Computed values

SrGaAlTe4 (space group P4/nbm), (210) surface plane, Te termination above Te, Te, SrGaAl and Te
functional: r2SCAN+rVV10
surface energy per unit area: 0.5 J/m2